{"formula": "PtAg₇", "sg": "Fm3̄m", "xc": "DFT (r2SCAN)", "bulk modulus B_0 [GPa]": 121}
{"formula": "tetragonal BiOI", "sg": "P4/nmm", "xc": "r2SCAN+D4", "bulk modulus B_0 [GPa]": 33}
{"formula": "Ti₄HgCdZn₂B₇", "sg": "P3̄m1", "xc": "DFT (r2SCAN)", "magnetization M [μB/atom]": 0.0}
{"formula": "ErPt", "sg": "Cmcm", "xc": "DFT (r2SCAN)", "remark": "4f moments left out", "magnetization M [μB/atom]": 0.0}
{"formula": "Ta3S4", "sg": "P63/m", "xc": "DFT (r2SCAN)", "elastic shear modulus [GPa]": 57, "Young's modulus [GPa]": 143}
{"formula": "LiBaAgTe2", "sg": "I-4m2", "case": "neutral Te vacancy, Te-rich", "xc": "r2SCAN+rVV10", "formation energy E_f [eV]": 2.7}
{"formula": "ThTaN₃", "sg": "Pnma", "xc": "r2SCAN, at 300 K with vibrations", "V(300 K) from r2SCAN with phonon contributions [Å^3/atom]": 13.25}
{"formula": "Ga₂Ti₅N₃", "sg": "R3̄m", "xc": "DFT (r2SCAN)", "volume [Å^3/atom]": 12}